Relaxed structures from a DFT study of F2 adsorbed on aminated monoclinic HfO2(001), with 3.8 bridging NH2 and 3.8 bridging OH per nm²

They can include metastable forms and reference structures, such as a clean host or a free molecule. Learned potentials proposed many of the starting structures, and made any amorphous part.

A slab (F2H24Hf32N8O64), relaxed in r2SCAN+rVV10 with the first 40 atoms held:
130
Lattice="10.179 0 0 0 10.3684 0 0 0 29" pbc="T T F"
H 4.284 1.05 5.001
H 9.373 1.047 5
H 4.287 6.232 5
H 9.374 6.232 5.001
H 3.098 2.048 5.49
H 8.188 2.046 5.488
H 3.101 7.231 5.486
H 8.187 7.23 5.488
N 3.767 1.36 5.815
N 8.857 1.359 5.814
N 3.769 6.543 5.813
N 8.856 6.543 5.814
O 4.429 3.962 6.258
O 9.518 3.962 6.258
O 4.428 9.146 6.258
O 9.518 9.146 6.258
H 0.518 0.019 6.366
H 5.608 0.019 6.365
H 0.519 5.203 6.365
H 5.607 5.203 6.369
O 1.145 0.739 6.639
O 6.234 0.739 6.64
O 1.146 5.925 6.638
O 6.234 5.923 6.642
Hf 2.993 4.974 7.156
Hf 8.082 4.974 7.157
Hf 2.992 10.159 7.157
Hf 8.082 10.158 7.157
Hf 5.071 2.413 7.383
Hf 10.161 2.412 7.382
Hf 5.071 7.597 7.383
Hf 10.16 7.596 7.383
O 1.775 3.385 7.637
O 6.864 3.384 7.637
O 1.775 8.568 7.637
O 6.864 8.569 7.637
O 3.574 1.24 8.471
O 8.664 1.239 8.471
O 3.574 6.424 8.47
O 8.663 6.423 8.471
O 4.037 3.897 8.775
O 9.128 3.896 8.774
O 4.038 9.082 8.775
O 9.13 9.081 8.774
O 0.785 1.687 9.326
O 5.87 1.692 9.329
O 0.783 6.871 9.326
O 5.871 6.876 9.328
Hf 2.464 2.775 9.657
Hf 7.554 2.774 9.656
Hf 2.462 7.962 9.658
Hf 7.553 7.962 9.655
Hf 4.697 0.224 10.111
Hf 9.792 0.221 10.113
Hf 4.697 5.409 10.109
Hf 9.787 5.406 10.108
O 1.317 4.293 10.373
O 6.407 4.297 10.368
O 1.322 9.482 10.377
O 6.411 9.491 10.362
O 8.221 1.333 11.047
O 3.126 6.518 11.046
O 8.217 6.518 11.044
O 3.124 1.335 11.055
O 3.622 3.839 11.333
O 8.711 3.839 11.333
O 3.627 9.028 11.331
O 8.714 9.025 11.328
O 0.346 0.87 12.019
O 5.427 0.872 12.017
O 0.342 6.054 12.006
O 5.427 6.051 12.007
Hf 2.055 4.948 12.269
Hf 7.14 4.945 12.267
Hf 2.069 10.139 12.28
Hf 7.144 10.132 12.268
Hf 4.283 2.405 12.725
Hf 9.372 2.396 12.722
Hf 4.29 7.591 12.719
Hf 9.373 7.581 12.709
O 0.884 3.472 13.045
O 5.977 3.467 13.041
O 0.895 8.648 13.028
O 5.995 8.635 13.01
O 2.715 1.288 13.638
O 7.793 1.272 13.611
O 2.7 6.47 13.609
O 7.805 6.452 13.603
O 8.272 3.93 13.905
O 3.183 3.951 13.907
O 3.194 9.142 13.907
O 8.282 9.116 13.9
O 4.979 6.976 14.717
O 10.063 6.982 14.725
O 4.95 1.817 14.76
O 10.042 1.812 14.752
Hf 1.666 2.755 14.986
Hf 6.769 2.755 14.992
Hf 1.664 7.946 14.961
Hf 6.775 7.924 14.972
Hf 8.834 0.204 15.233
Hf 3.737 5.428 15.227
Hf 8.847 5.386 15.223
Hf 3.764 0.24 15.278
O 5.609 9.597 15.632
O 0.531 4.45 15.716
O 5.596 4.442 15.706
O 0.51 9.601 15.709
H 1.148 5.173 16.007
H 6.223 5.156 15.993
H 1.135 10.308 16.03
H 6.203 10.29 16.012
O 7.406 1.226 16.135
O 2.306 6.443 16.139
O 7.418 6.398 16.132
O 2.236 1.198 16.152
F 2.926 8.971 16.378
N 2.993 3.816 16.546
N 8.07 3.818 16.56
N 8.046 9.004 16.562
H 3.76 3.203 16.791
H 8.723 3.116 16.887
H 8.707 8.316 16.906
H 2.516 4.076 17.402
H 7.554 4.137 17.372
H 7.507 9.315 17.363
N 4.156 0.625 17.625
H 3.873 1.54 17.97
H 3.49 10.318 18.005
F 5.355 0.346 18.343

A slab (F2H24Hf32N8O64), relaxed in r2SCAN+rVV10 with the first 40 atoms held:
130
Lattice="10.179 0 0 0 10.3684 0 0 0 29" pbc="T T F"
H 4.284 1.05 5.001
H 9.373 1.047 5
H 4.287 6.232 5
H 9.374 6.232 5.001
H 3.098 2.048 5.49
H 8.188 2.046 5.488
H 3.101 7.231 5.486
H 8.187 7.23 5.488
N 3.767 1.36 5.815
N 8.857 1.359 5.814
N 3.769 6.543 5.813
N 8.856 6.543 5.814
O 4.429 3.962 6.258
O 9.518 3.962 6.258
O 4.428 9.146 6.258
O 9.518 9.146 6.258
H 0.518 0.019 6.366
H 5.608 0.019 6.365
H 0.519 5.203 6.365
H 5.607 5.203 6.369
O 1.145 0.739 6.639
O 6.234 0.739 6.64
O 1.146 5.925 6.638
O 6.234 5.923 6.642
Hf 2.993 4.974 7.156
Hf 8.082 4.974 7.157
Hf 2.992 10.159 7.157
Hf 8.082 10.158 7.157
Hf 5.071 2.413 7.383
Hf 10.161 2.412 7.382
Hf 5.071 7.597 7.383
Hf 10.16 7.596 7.383
O 1.775 3.385 7.637
O 6.864 3.384 7.637
O 1.775 8.568 7.637
O 6.864 8.569 7.637
O 3.574 1.24 8.471
O 8.664 1.239 8.471
O 3.574 6.424 8.47
O 8.663 6.423 8.471
O 4.044 3.9 8.772
O 9.125 3.897 8.778
O 4.037 9.077 8.771
O 9.128 9.079 8.77
O 0.788 1.688 9.319
O 5.87 1.695 9.325
O 0.781 6.871 9.322
O 5.872 6.876 9.338
Hf 2.465 2.782 9.652
Hf 7.546 2.787 9.662
Hf 2.461 7.957 9.652
Hf 7.56 7.956 9.659
Hf 4.701 0.217 10.095
Hf 9.784 0.229 10.103
Hf 4.712 5.398 10.123
Hf 9.782 5.409 10.113
O 1.313 4.303 10.361
O 6.423 4.315 10.384
O 1.31 9.477 10.365
O 6.417 9.479 10.351
O 3.134 1.331 11.033
O 8.212 1.338 11.04
O 3.129 6.519 11.06
O 8.207 6.519 11.082
O 3.623 3.84 11.316
O 8.715 3.855 11.343
O 3.61 9.025 11.329
O 8.726 9.019 11.325
O 0.342 0.889 11.991
O 5.44 0.852 11.979
O 0.354 6.078 11.99
O 5.421 6.04 12.055
Hf 7.156 10.133 12.245
Hf 2.049 10.15 12.25
Hf 2.049 4.95 12.262
Hf 7.177 4.962 12.323
Hf 4.314 2.376 12.689
Hf 9.36 2.414 12.727
Hf 4.239 7.567 12.717
Hf 9.381 7.572 12.744
O 0.883 3.48 13.022
O 6.009 3.451 12.992
O 5.936 8.669 13.023
O 0.895 8.682 13.07
O 2.71 1.26 13.587
O 7.798 1.27 13.593
O 2.667 6.421 13.662
O 7.805 6.494 13.71
O 3.202 3.868 13.847
O 3.182 9.117 13.922
O 8.248 9.13 13.866
O 8.311 3.97 13.951
O 4.991 1.776 14.685
O 10.064 1.771 14.704
O 4.918 7.001 14.708
O 10.127 6.987 14.695
Hf 1.658 2.764 14.94
Hf 6.689 8.003 14.928
Hf 6.795 2.78 14.983
Hf 1.679 8.012 14.973
Hf 3.974 5.204 15.127
Hf 8.813 0.209 15.203
Hf 3.748 0.253 15.215
Hf 8.847 5.483 15.434
O 0.463 4.338 15.643
O 5.64 4.361 15.588
O 0.519 9.666 15.645
O 5.591 9.645 15.718
H 1.117 0.021 15.952
H 6.227 10.366 16.003
O 7.395 1.189 16.134
O 2.345 1.32 16.125
H 6.448 5.639 16.088
O 7.091 6.397 16.201
O 3.039 6.734 16.233
H 0.795 4.77 16.438
N 2.928 3.947 16.544
N 8.094 8.904 16.472
N 7.998 3.795 16.592
N 2.884 9.176 16.624
H 8.784 8.211 16.76
H 3.541 3.23 16.918
F 1.749 6.526 16.949
H 8.7 3.158 16.95
H 3.521 8.532 17.07
F 9.551 6.146 17.173
H 7.587 9.14 17.319
H 7.457 4.095 17.395
H 2.463 4.347 17.35
H 2.345 9.62 17.358

A slab (F2H24Hf32N8O64), relaxed in r2SCAN+rVV10 with the first 40 atoms held:
130
Lattice="10.179 0 0 0 10.3684 0 0 0 29" pbc="T T F"
H 4.284 1.05 5.001
H 9.373 1.047 5
H 4.287 6.232 5
H 9.374 6.232 5.001
H 3.098 2.048 5.49
H 8.188 2.046 5.488
H 3.101 7.231 5.486
H 8.187 7.23 5.488
N 3.767 1.36 5.815
N 8.857 1.359 5.814
N 3.769 6.543 5.813
N 8.856 6.543 5.814
O 4.429 3.962 6.258
O 9.518 3.962 6.258
O 4.428 9.146 6.258
O 9.518 9.146 6.258
H 0.518 0.019 6.366
H 5.608 0.019 6.365
H 0.519 5.203 6.365
H 5.607 5.203 6.369
O 1.145 0.739 6.639
O 6.234 0.739 6.64
O 1.146 5.925 6.638
O 6.234 5.923 6.642
Hf 2.993 4.974 7.156
Hf 8.082 4.974 7.157
Hf 2.992 10.159 7.157
Hf 8.082 10.158 7.157
Hf 5.071 2.413 7.383
Hf 10.161 2.412 7.382
Hf 5.071 7.597 7.383
Hf 10.16 7.596 7.383
O 1.775 3.385 7.637
O 6.864 3.384 7.637
O 1.775 8.568 7.637
O 6.864 8.569 7.637
O 3.574 1.24 8.471
O 8.664 1.239 8.471
O 3.574 6.424 8.47
O 8.663 6.423 8.471
O 4.029 3.89 8.797
O 9.132 3.897 8.779
O 4.041 9.084 8.768
O 9.126 9.079 8.773
O 0.78 1.692 9.324
O 5.88 1.685 9.312
O 0.787 6.87 9.327
O 5.878 6.861 9.316
Hf 2.45 2.781 9.675
Hf 7.553 2.776 9.652
Hf 2.466 7.964 9.65
Hf 7.552 7.959 9.655
Hf 4.691 0.24 10.106
Hf 9.782 0.222 10.105
Hf 4.698 5.408 10.111
Hf 9.81 5.4 10.119
O 1.339 4.3 10.408
O 6.394 4.269 10.388
O 1.313 9.484 10.358
O 6.399 9.488 10.361
O 8.22 1.344 11.044
O 3.131 6.52 11.049
O 8.237 6.516 11.042
O 3.122 1.35 11.053
O 8.715 3.844 11.34
O 3.619 9.044 11.303
O 8.703 9.032 11.328
O 3.63 3.867 11.427
O 0.342 0.876 12
O 5.433 0.92 12.004
O 0.36 6.046 12.026
O 5.469 6.081 11.957
Hf 7.14 4.939 12.274
Hf 2.056 10.138 12.252
Hf 7.129 10.13 12.263
Hf 2.083 4.968 12.353
Hf 9.361 2.387 12.707
Hf 4.3 7.584 12.669
Hf 9.367 7.571 12.702
Hf 4.288 2.414 12.782
O 0.908 3.45 13.044
O 0.876 8.662 13.016
O 5.979 8.679 13.018
O 5.952 3.518 13.12
O 2.7 1.274 13.618
O 7.796 1.257 13.608
O 7.804 6.434 13.598
O 2.75 6.503 13.627
O 8.281 3.9 13.914
O 3.189 9.123 13.864
O 8.273 9.089 13.908
O 3.176 3.972 14.142
O 5.033 6.953 14.571
O 10.052 1.77 14.72
O 10.041 6.977 14.702
O 4.98 1.745 14.763
Hf 1.636 2.731 14.947
Hf 1.647 7.924 14.941
Hf 6.776 2.728 15.013
Hf 6.806 7.894 14.998
Hf 3.761 0.147 15.213
Hf 8.834 0.173 15.223
Hf 8.874 5.359 15.227
Hf 3.868 5.61 15.442
O 0.567 4.381 15.747
O 0.517 9.617 15.696
O 5.612 9.58 15.682
O 5.49 4.219 15.875
H 1.193 5.154 15.975
H 1.139 10.321 16.008
H 6.226 10.296 15.987
O 2.326 1.203 16.142
O 7.415 1.193 16.145
O 2.144 6.347 16.08
O 7.493 6.392 16.127
H 6.015 4.84 16.412
N 2.99 8.936 16.523
N 8.086 3.794 16.572
N 8.076 8.991 16.575
H 3.87 2.802 16.837
H 8.744 3.086 16.877
H 3.658 8.241 16.856
H 8.725 8.288 16.909
N 2.937 3.196 16.978
F 4.7 6.474 17.041
H 2.442 9.201 17.333
H 7.628 4.128 17.412
H 7.536 9.291 17.378
F 3.284 4.492 17.567
H 2.503 2.709 17.757

A slab (F2H24Hf32N8O64), relaxed in r2SCAN+rVV10 with the first 40 atoms held:
130
Lattice="10.179 0 0 0 10.3684 0 0 0 29" pbc="T T F"
H 4.284 1.05 5.001
H 9.373 1.047 5
H 4.287 6.232 5
H 9.374 6.232 5.001
H 3.098 2.048 5.49
H 8.188 2.046 5.488
H 3.101 7.231 5.486
H 8.187 7.23 5.488
N 3.767 1.36 5.815
N 8.857 1.359 5.814
N 3.769 6.543 5.813
N 8.856 6.543 5.814
O 4.429 3.962 6.258
O 9.518 3.962 6.258
O 4.428 9.146 6.258
O 9.518 9.146 6.258
H 0.518 0.019 6.366
H 5.608 0.019 6.365
H 0.519 5.203 6.365
H 5.607 5.203 6.369
O 1.145 0.739 6.639
O 6.234 0.739 6.64
O 1.146 5.925 6.638
O 6.234 5.923 6.642
Hf 2.993 4.974 7.156
Hf 8.082 4.974 7.157
Hf 2.992 10.159 7.157
Hf 8.082 10.158 7.157
Hf 5.071 2.413 7.383
Hf 10.161 2.412 7.382
Hf 5.071 7.597 7.383
Hf 10.16 7.596 7.383
O 1.775 3.385 7.637
O 6.864 3.384 7.637
O 1.775 8.568 7.637
O 6.864 8.569 7.637
O 3.574 1.24 8.471
O 8.664 1.239 8.471
O 3.574 6.424 8.47
O 8.663 6.423 8.471
O 4.036 3.895 8.788
O 9.129 3.898 8.774
O 4.038 9.08 8.775
O 9.126 9.078 8.777
O 0.783 1.692 9.329
O 5.877 1.683 9.31
O 0.782 6.878 9.325
O 5.877 6.864 9.32
Hf 7.546 2.783 9.648
Hf 2.46 2.779 9.669
Hf 2.466 7.958 9.655
Hf 7.553 7.957 9.659
Hf 4.697 0.231 10.105
Hf 9.789 0.221 10.107
Hf 4.697 5.411 10.118
Hf 9.796 5.408 10.108
O 1.337 4.316 10.366
O 6.394 4.286 10.386
O 1.322 9.481 10.366
O 6.403 9.474 10.371
O 8.218 1.342 11.033
O 8.23 6.521 11.048
O 3.131 1.339 11.054
O 3.127 6.52 11.051
O 8.701 3.848 11.323
O 3.629 9.031 11.338
O 8.716 9.028 11.345
O 3.625 3.857 11.385
O 0.333 0.862 12.008
O 5.452 0.905 11.976
O 0.354 6.053 12.01
O 5.454 6.091 11.995
Hf 2.066 4.963 12.291
Hf 7.152 4.966 12.279
Hf 2.05 10.122 12.268
Hf 7.138 10.118 12.274
Hf 4.309 2.387 12.747
Hf 9.316 2.382 12.678
Hf 4.303 7.599 12.723
Hf 9.393 7.582 12.733
O 0.876 3.443 12.966
O 0.916 8.641 13.039
O 5.942 3.541 13.083
O 5.983 8.672 13.06
O 7.79 1.246 13.586
O 2.678 1.26 13.62
O 2.763 6.457 13.62
O 7.826 6.454 13.619
O 8.279 3.927 13.905
O 3.209 9.13 13.933
O 8.289 9.092 13.934
O 3.152 3.923 14.034
O 5.014 1.728 14.658
O 10.024 1.786 14.703
O 5.019 6.965 14.738
O 10.138 6.96 14.727
Hf 1.571 2.722 14.857
Hf 6.731 2.853 15.038
Hf 1.729 7.923 14.998
Hf 6.805 7.939 15.032
Hf 8.785 0.226 15.231
Hf 8.888 5.398 15.245
Hf 3.745 0.261 15.251
Hf 3.871 5.404 15.268
O 0.663 4.413 15.702
O 0.516 9.644 15.66
O 5.573 9.626 15.717
O 5.506 4.284 15.805
H 6.189 10.348 16.003
O 7.385 1.274 16.129
H 1.258 5.127 16.056
H 1.071 10.282 16.135
O 2.504 1.551 16.186
O 2.419 6.41 16.157
O 7.594 6.511 16.151
N 8.137 3.86 16.58
N 2.926 9.082 16.603
N 8.043 9.085 16.615
H 8.772 3.144 16.91
H 3.626 8.429 16.941
H 8.666 8.368 16.967
H 3.414 3.032 17.103
H 5.812 4.751 17.074
N 3.402 4.053 17.238
H 7.658 4.224 17.398
H 2.39 9.343 17.423
H 7.503 9.418 17.405
H 4.165 4.312 17.88
F 2.235 4.239 18.029
F 5.811 5.037 18.059

A slab (F2H24Hf32N8O64), relaxed in r2SCAN+rVV10 with the first 40 atoms held:
130
Lattice="10.179 0 0 0 10.3684 0 0 0 29" pbc="T T F"
H 4.284 1.05 5.001
H 9.373 1.047 5
H 4.287 6.232 5
H 9.374 6.232 5.001
H 3.098 2.048 5.49
H 8.188 2.046 5.488
H 3.101 7.231 5.486
H 8.187 7.23 5.488
N 3.767 1.36 5.815
N 8.857 1.359 5.814
N 3.769 6.543 5.813
N 8.856 6.543 5.814
O 4.429 3.962 6.258
O 9.518 3.962 6.258
O 4.428 9.146 6.258
O 9.518 9.146 6.258
H 0.518 0.019 6.366
H 5.608 0.019 6.365
H 0.519 5.203 6.365
H 5.607 5.203 6.369
O 1.145 0.739 6.639
O 6.234 0.739 6.64
O 1.146 5.925 6.638
O 6.234 5.923 6.642
Hf 2.993 4.974 7.156
Hf 8.082 4.974 7.157
Hf 2.992 10.159 7.157
Hf 8.082 10.158 7.157
Hf 5.071 2.413 7.383
Hf 10.161 2.412 7.382
Hf 5.071 7.597 7.383
Hf 10.16 7.596 7.383
O 1.775 3.385 7.637
O 6.864 3.384 7.637
O 1.775 8.568 7.637
O 6.864 8.569 7.637
O 3.574 1.24 8.471
O 8.664 1.239 8.471
O 3.574 6.424 8.47
O 8.663 6.423 8.471
O 4.04 3.892 8.764
O 9.129 3.894 8.766
O 4.043 9.086 8.776
O 9.126 9.081 8.779
O 0.783 1.687 9.326
O 5.869 1.691 9.341
O 0.785 6.877 9.318
O 5.869 6.882 9.326
Hf 2.467 2.771 9.652
Hf 7.557 2.774 9.654
Hf 2.464 7.965 9.652
Hf 7.546 7.971 9.664
Hf 4.711 0.214 10.129
Hf 9.786 0.222 10.113
Hf 4.703 5.398 10.091
Hf 9.781 5.414 10.099
O 1.318 4.303 10.343
O 6.415 4.299 10.347
O 1.318 9.486 10.368
O 6.422 9.498 10.386
O 3.135 6.514 11.03
O 8.209 6.524 11.042
O 3.124 1.33 11.079
O 8.207 1.333 11.076
O 3.617 3.829 11.309
O 8.713 3.84 11.311
O 3.623 9.021 11.325
O 8.72 9.037 11.348
O 0.351 0.881 11.995
O 5.434 6.033 11.983
O 0.342 6.074 11.982
O 5.42 0.848 12.059
Hf 2.056 4.974 12.221
Hf 7.157 4.956 12.246
Hf 2.047 10.126 12.274
Hf 7.175 10.137 12.327
Hf 4.251 2.382 12.725
Hf 9.351 2.38 12.717
Hf 4.322 7.566 12.695
Hf 9.368 7.597 12.734
O 0.862 3.513 13.017
O 5.939 3.479 13.018
O 0.916 8.629 13.019
O 6.026 8.617 12.992
O 2.72 6.453 13.585
O 7.809 6.451 13.598
O 2.656 1.248 13.705
O 7.782 1.297 13.698
O 3.164 3.946 13.854
O 8.248 3.944 13.86
O 3.225 9.085 13.871
O 8.321 9.142 13.958
O 10.079 1.812 14.644
O 4.906 1.831 14.738
O 4.991 6.95 14.688
O 10.086 6.938 14.714
Hf 1.623 2.839 14.889
Hf 6.7 2.797 14.924
Hf 1.692 7.895 14.948
Hf 6.786 7.975 14.991
Hf 3.917 0.051 15.19
Hf 3.766 5.394 15.189
Hf 8.821 5.385 15.21
Hf 8.876 0.282 15.44
O 0.497 9.493 15.619
O 5.612 9.558 15.573
O 0.528 4.461 15.689
O 5.617 4.463 15.707
H 1.151 5.175 15.993
H 6.251 5.189 15.985
H 6.461 0.439 16.062
O 2.309 1.165 16.128
O 2.355 6.396 16.13
O 7.408 6.378 16.133
O 7.111 1.191 16.198
H 0.963 10.084 16.227
N 8.094 3.708 16.47
N 2.977 3.76 16.472
N 2.994 9.013 16.57
N 7.998 8.987 16.605
H 3.704 3.108 16.745
H 8.79 3.024 16.764
H 3.62 8.295 16.914
H 8.686 8.335 16.966
F 9.661 1.012 17.104
H 7.584 3.948 17.314
H 2.501 4.026 17.327
H 2.47 9.329 17.379
H 7.458 9.296 17.406
F 2.393 1.301 17.564

A slab (F2H24Hf32N8O64), relaxed in r2SCAN+rVV10 with the first 40 atoms held:
130
Lattice="10.179 0 0 0 10.3684 0 0 0 29" pbc="T T F"
H 4.284 1.05 5.001
H 9.373 1.047 5
H 4.287 6.232 5
H 9.374 6.232 5.001
H 3.098 2.048 5.49
H 8.188 2.046 5.488
H 3.101 7.231 5.486
H 8.187 7.23 5.488
N 3.767 1.36 5.815
N 8.857 1.359 5.814
N 3.769 6.543 5.813
N 8.856 6.543 5.814
O 4.429 3.962 6.258
O 9.518 3.962 6.258
O 4.428 9.146 6.258
O 9.518 9.146 6.258
H 0.518 0.019 6.366
H 5.608 0.019 6.365
H 0.519 5.203 6.365
H 5.607 5.203 6.369
O 1.145 0.739 6.639
O 6.234 0.739 6.64
O 1.146 5.925 6.638
O 6.234 5.923 6.642
Hf 2.993 4.974 7.156
Hf 8.082 4.974 7.157
Hf 2.992 10.159 7.157
Hf 8.082 10.158 7.157
Hf 5.071 2.413 7.383
Hf 10.161 2.412 7.382
Hf 5.071 7.597 7.383
Hf 10.16 7.596 7.383
O 1.775 3.385 7.637
O 6.864 3.384 7.637
O 1.775 8.568 7.637
O 6.864 8.569 7.637
O 3.574 1.24 8.471
O 8.664 1.239 8.471
O 3.574 6.424 8.47
O 8.663 6.423 8.471
O 4.038 3.898 8.775
O 9.128 3.897 8.774
O 4.038 9.082 8.774
O 9.128 9.081 8.774
O 0.783 1.69 9.326
O 5.872 1.69 9.328
O 0.782 6.873 9.327
O 5.871 6.875 9.33
Hf 2.464 2.777 9.657
Hf 7.554 2.776 9.657
Hf 2.464 7.96 9.657
Hf 7.553 7.96 9.656
Hf 4.699 0.222 10.108
Hf 9.787 0.224 10.109
Hf 4.697 5.407 10.112
Hf 9.787 5.407 10.11
O 1.319 4.3 10.37
O 6.409 4.3 10.369
O 1.319 9.483 10.369
O 6.41 9.483 10.369
O 3.128 1.332 11.045
O 8.217 1.333 11.046
O 8.216 6.518 11.047
O 3.126 6.518 11.05
O 3.623 3.838 11.331
O 8.715 3.84 11.331
O 3.625 9.023 11.329
O 8.713 9.024 11.331
O 0.342 0.873 12.011
O 5.43 0.868 12.012
O 0.34 6.057 12.014
O 5.426 6.052 12.018
Hf 7.146 4.948 12.27
Hf 2.055 4.951 12.27
Hf 2.06 10.14 12.264
Hf 7.146 10.133 12.269
Hf 4.29 2.399 12.721
Hf 9.38 2.404 12.723
Hf 4.287 7.587 12.725
Hf 9.37 7.585 12.72
O 0.898 3.468 13.036
O 5.983 3.466 13.032
O 0.887 8.659 13.034
O 5.979 8.652 13.034
O 2.71 1.28 13.611
O 7.8 1.279 13.61
O 2.704 6.461 13.623
O 7.796 6.462 13.61
O 3.197 3.939 13.9
O 8.279 3.941 13.9
O 3.184 9.13 13.894
O 8.274 9.125 13.9
O 4.963 1.818 14.753
O 10.052 1.819 14.752
O 4.958 7.002 14.755
O 10.046 7.007 14.752
Hf 1.678 2.76 14.994
Hf 6.775 2.752 14.987
Hf 6.767 7.945 14.991
Hf 1.662 7.972 14.967
Hf 3.749 0.215 15.231
Hf 8.838 0.214 15.228
Hf 3.779 5.372 15.218
Hf 8.836 5.398 15.23
O 0.514 4.443 15.685
O 5.627 4.455 15.678
O 0.528 9.65 15.683
O 5.61 9.637 15.692
H 1.13 5.154 15.996
H 6.246 5.176 15.982
H 1.147 10.364 15.994
H 6.231 10.352 15.994
O 2.318 1.231 16.14
O 7.403 1.221 16.137
O 2.291 6.39 16.101
O 7.393 6.406 16.133
N 2.97 8.989 16.539
N 2.983 3.841 16.563
N 8.066 3.821 16.557
N 8.073 9.005 16.556
H 3.636 3.146 16.905
H 8.738 3.138 16.886
H 3.642 8.299 16.855
H 8.74 8.314 16.883
H 7.548 4.129 17.372
H 2.481 4.184 17.377
H 2.455 9.269 17.367
H 7.558 9.311 17.374
F 2.256 6.467 18.108
F 2.222 6.511 19.646
